Calculated properties

| formula | symmetry | method | result |
|---|---|---|---|
| orthorhombic PPd2Pt | Pnma, #62 | DFT-r2SCAN | reflectivity for light of wavelength 450 nm 43 %; reflectivity for light of wavelength 550 nm 50 %; reflectivity for light of wavelength 633 nm 57 %; reflectivity for light of wavelength 650 nm 58 % |
| tetragonal CCaCuMn | P4/nmm, #129 | DFT-r2SCAN | Mn quadrupolar coupling magnitude 47.4 MHz; frequency of the uppermost Mn NQR line 14.2 MHz; EFG Vzz (Cu) 6.19 ×10²¹ V/m²; asymmetry parameter η of the Cu EFG tensor 0.00; Cu quadrupolar coupling magnitude 32.9 MHz; frequency of the uppermost Cu NQR line 16.5 MHz |
| tetragonal AmO10Th4 | I4/mmm, #139 | DFT-HSE06 | computed Eg^dir 2.22 eV |
| monoclinic As4Ge2Sr3 | C2/c, #15 | r²SCAN+rVV10 | me* 0.52 m₀ |
| TiV2Co | Immm | DFT-r2SCAN | spontaneous magnetization 0.14 T; spin polarisation at the Fermi level 41 % |
| C10H2Ag4O8 | P21/c | r²SCAN+rVV10 | second-order elastic constant C46 4.1 GPa |
| orthorhombic La3Pt2Si3 | Cmcm, #63 | DFT-r2SCAN | average interband ε₂ between 800 and 2500 nm 29 |
| monoclinic MnRh2Se2Te2 | C2/m, #12 | DFT-r2SCAN | magnetic moment per atom 0.0 μ_B/atom |